## InGa2BAs3P [Cm]
vdW-DF2 results
remark: doubtful: it includes the strain energy of another functional's geometry
energy of formation: -0.01 eV per atom

## Cu4Pt [C2/m]
SevenNet-l3i5 (machine-learned potential) results
energy of formation: -0.12 eV per atom

## Sb2Te5 [Fdd2]
PET-OMat-S (machine-learned potential) results
remark: doubtful: it relaxed to a cell whose proportions differ from the given one's by over 8%
energy of formation: 0.01 eV per atom

## Pd3Au [I4/mmm]
OFR2 results
energy of formation: -0.05 eV per atom